First-principles data

At the DFT-HSE06 level, the (100) Nb$_{2}$Ta$_{2}$Ti surface (C2/m) (t$_{film}$ = 13.4 Å) (remark: doubtful: it includes the strain energy of another functional's geometry) shows a surface energy of 2.85 J/m^2. At the DFT-r2SCAN level, $\mathrm{V_{N}}^{0}$ (site 6 of 6) in GeHfN$_{4}$Si (Cm) (simulation box of 28 atoms) shows an average outward movement of the atoms coordinating the defect site of -0.035 angstrom and a largest displacement magnitude among host-lattice atoms of 1.030 angstrom.